crystal  space group  method  DOS within ~0.2 eV of EF [states/eV per atom]
InAl2  C2/m  PBEsol+D3(BJ)  0.437
Al2CuNiCo  P3m1  AM05  0.569
Ru3Ta2Sc  P4/mmm  OFR2  0.696
Bi3PS2  Immm  r2SCAN  0.422